| formula | symmetry | system | method | remark | result |
|---|---|---|---|---|---|
| Zr₂HfSiC₄ | No. 156 | - | DFT-HSE06 | - | calculated E_g 1.39 eV |
| Al₂CoPt₂ | No. 139 | on the lattice of Ru2CoAl2 | optB86b-vdW | - | total magnetic moment per atom 0.31 μB/atom |
| Al₂GaScN₄ | No. 1 | - | SevenNet-l3i5 (machine-learned potential) | - | energy relative to the Pm ordering with 46% unlike pairs -6.013 meV atom⁻¹ |
| In5GaAs3Sb3 | Pmm2 | - | mBEEF | doubtful: it includes the strain energy of another functional's geometry | E_form -0.24 eV per atom |